Computed values

gaseous WF4(OH), name: tetrafluoro(hydroxo)tungsten
functional: ωB97M-V without VV10//ωB97X-D3(BJ)
μ_tot: 1.31 D

gaseous TaCl4(dmp), dmp: 3-dimethylaminopropyl
functional: PBE0-D3(BJ)
molecular dipole: 4.93 D
orbital energy of the HOMO: -7.62 eV
calculated ε_LUMO − ε_HOMO: 4.82 eV
zero point energy: 459.9 kJ mol⁻¹
standard molar entropy at 298 K: 514 J/(mol K)
harmonic wavenumber of the strongest infrared band: 346 cm^-1

gaseous ReI4, name: rhenium tetraiodide
functional: ωB97M-V without VV10//ωB97X-D3(BJ)
μ_tot: 0.00 D

gaseous WF2(OH), name: difluoro(hydroxo)tungsten
functional: ωB97M-V without VV10//ωB97X-D3(BJ)
remark: a ground state's spin is unsure
μ_tot: 1.98 D

gaseous V(OMe)4, name: tetramethoxovanadium
functional: ωB97M-V without VV10//ωB97X-D3(BJ)
μ_tot: 0.04 D

gaseous WHF, name: fluorohydridotungsten
functional: ωB97M-V without VV10//ωB97X-D3(BJ)
μ_tot: 2.02 D

gaseous Hf(OSiF(OSiH3)2)(CH3O)2Cp
functional: ωB97X-D3(BJ)
μ_tot: 3.89 D

gaseous Hf(SMe)4, name: tetrakis(methanethiolato)hafnium
functional: ωB97M-V without VV10//ωB97X-D3(BJ)
μ_tot: 0.02 D